Simulation summary

Crystal, System, Method, Remark, Segregation energy from a substitutional site in bulk Ru (negative if bound) [eV]
(21-31) twin in hcp Ru doped with Cr at the boundary, "Ru-site substitution at the loosest site, GB area per solute 0.93 nm²", r2SCAN, this method missed its lab check, -0.09